DFT results

We ran rev-vdW-DF2 on HAlS2 (Pmn21) and found that its strong-absorption onset (α = 10 μm⁻¹) is 4.220 eV, its index of refraction at 193 nm is 2.613 and its absorption index k at 193 nm is 1.738.
When ZnSeO4 (I4_1/a, no. 88) (ε_[100] = -0.75%, uniaxial) is calculated with r2SCAN+D3(BJ), the strong-absorption onset (α = 10 μm⁻¹) is 4.409 eV, the reflectivity at 589 nm is 10.97 %, the index of refraction at 589 nm is 1.991, the absorption index k at 589 nm is 0.000, the index of refraction at 193 nm is 1.986 and the absorption index k at 193 nm is 0.557.
We ran TASK on AgAlGeS4 (I-4, no. 82) (ε_[001] = +1%, uniaxial) and found that its strong-absorption onset (α = 10 μm⁻¹) is 3.360 eV, its reflectivity at 589 nm is 16.43 %, its index of refraction at 589 nm is 2.363, its absorption index k at 589 nm is 0.000, its index of refraction at 193 nm is 2.621 and its absorption index k at 193 nm is 1.420.
When ZrTiPd2Si2 (R3m) (+0.8% biaxial strain in the (11-20) plane) is calculated with DFT (PBEsol), the strong-absorption onset (α = 10 μm⁻¹) is 1.501 eV, the reflectivity at 589 nm is 59.54 %, the index of refraction at 589 nm is 5.272, the absorption index k at 589 nm is 3.575, the index of refraction at 193 nm is 1.370 and the absorption index k at 193 nm is 2.706.
When CrSn2O6 (P42/mnm) (-1.6% uniaxial strain along [110]) is calculated with DFT (r2SCAN), the strong-absorption onset (α = 10 μm⁻¹) is 1.547 eV, the reflectivity at 589 nm is 13.86 %, the index of refraction at 589 nm is 2.020, the absorption index k at 589 nm is 0.509, the index of refraction at 193 nm is 1.962 and the absorption index k at 193 nm is 1.113.
We ran TM on MgIn2Se4 (I422, no. 97) (under 4 GPa) and found that its strong-absorption onset (α = 10 μm⁻¹) is 2.199 eV, its reflectivity at 589 nm is 35.44 %, its index of refraction at 589 nm is 3.913, its absorption index k at 589 nm is 0.329, its index of refraction at 193 nm is 1.737 and its absorption index k at 193 nm is 2.276.
When NaCdF3 (R3c, no. 161) is calculated with DFT (PBEsol), the strong-absorption onset (α = 10 μm⁻¹) is 4.829 eV, the reflectivity at 589 nm is 4.414 %, the index of refraction at 589 nm is 1.532, the absorption index k at 589 nm is 0.000, the index of refraction at 193 nm is 1.617 and the absorption index k at 193 nm is 0.486.
When cinnabar-type HgSe (P3221) is calculated with GW (G₀W₀@HSE06), the strong-absorption onset (α = 10 μm⁻¹) is 2.915 eV, the reflectivity at 589 nm is 29.96 %, the index of refraction at 589 nm is 3.412, the absorption index k at 589 nm is 0.140, the index of refraction at 193 nm is 1.475 and the absorption index k at 193 nm is 2.135. Experiment gives HgSe (F-43m) a refractive index of 3.46 (at 589 nm).
We ran r2SCAN+D3(BJ) on SbSeBr (P3m1, no. 156) and found that its strong-absorption onset (α = 10 μm⁻¹) is 2.022 eV, its reflectivity at 589 nm is 36.42 %, its index of refraction at 589 nm is 3.962, its absorption index k at 589 nm is 0.555, its index of refraction at 193 nm is 0.847 and its absorption index k at 193 nm is 1.738.
We ran DFT (PBEsol) on Mg3ZnSeTe3 (P3m1, no. 156) and found that its strong-absorption onset (α = 10 μm⁻¹) is 2.929 eV, its reflectivity at 589 nm is 23.81 %, its index of refraction at 589 nm is 2.896, its absorption index k at 589 nm is 0.159, its index of refraction at 193 nm is 1.619 and its absorption index k at 193 nm is 2.269.
When Mg2AlBiO6 (R3, no. 146) is calculated with hybrid DFT (HSE06), the strong-absorption onset (α = 10 μm⁻¹) is 3.445 eV, the reflectivity at 589 nm is 14.20 %, the index of refraction at 589 nm is 2.209, the absorption index k at 589 nm is 0.000, the index of refraction at 193 nm is 1.716 and the absorption index k at 193 nm is 0.289.
When MgLiCuGeSTe3 (P1, no. 1) is calculated with DFT (PBEsol), the strong-absorption onset (α = 10 μm⁻¹) is 1.305 eV, the reflectivity at 589 nm is 25.96 %, the index of refraction at 589 nm is 2.807, the absorption index k at 589 nm is 0.819, the index of refraction at 193 nm is 1.590 and the absorption index k at 193 nm is 2.143.
We ran hybrid DFT (HSE06) on SrBi2O6 (P-31m, no. 162) (ε_[11-20] = +2%, uniaxial) and found that its strong-absorption onset (α = 10 μm⁻¹) is 3.414 eV, its reflectivity at 589 nm is 12.65 %, its index of refraction at 589 nm is 2.104, its absorption index k at 589 nm is 0.000, its index of refraction at 193 nm is 1.990 and its absorption index k at 193 nm is 0.599.
When HfV2WO10 (P4) (at 2.5 GPa) is calculated with DFT (r2SCAN), the strong-absorption onset (α = 10 μm⁻¹) is 3.420 eV, the reflectivity at 589 nm is 20.55 %, the index of refraction at 589 nm is 2.656, the absorption index k at 589 nm is 0.074, the index of refraction at 193 nm is 2.011 and the absorption index k at 193 nm is 1.030.
We ran hybrid DFT (HSE06) on Be6CdHgSe8 (F-43m, no. 216) (constrained to the Be6CdHgS8 lattice) and found that its strong-absorption onset (α = 10 μm⁻¹) is 4.185 eV, its reflectivity at 589 nm is 19.46 %, its index of refraction at 589 nm is 2.579, its absorption index k at 589 nm is 0.000, its index of refraction at 193 nm is 3.502 and its absorption index k at 193 nm is 1.225.
We ran GW (G₀W₀@HSE06) on ZnTiO3 (Pnma, no. 62) (constrained to the CdTiO3 lattice) and found that its strong-absorption onset (α = 10 μm⁻¹) is 4.208 eV, its reflectivity at 589 nm is 16.58 %, its index of refraction at 589 nm is 2.374, its absorption index k at 589 nm is 0.000, its index of refraction at 193 nm is 1.884 and its absorption index k at 193 nm is 1.082.